DFT results

Crystal	Space group	Theory	Mean atomic volume [Å3/atom]
C8H11BF4N6O2	P-1	r2SCAN+rVV10	9
La6CBi2	Fm-3m	r2SCAN+rVV10	30